First-principles data

At the GGA-PBEsol level, Ti substituting for Nb in NbW3 (P42/mmc) (1 in 8) shows a DOS near EF (about ±0.4 eV) of 0.690 states/eV per atom.